GGA-PBEsol predicts that Ge<sub>3</sub>SiTe<sub>4</sub>Ti<sub>2</sub>Zr<sub>2</sub> in #42 (remark: doubtful: the cell and its end members may not have kept one structure) has a ΔE<sub>mix</sub> vs. P4mm ZrTiGe<sub>2</sub>Te<sub>2</sub> and P4mm ZrTiSi<sub>2</sub>Te<sub>2</sub> of 7.026 meV/atom.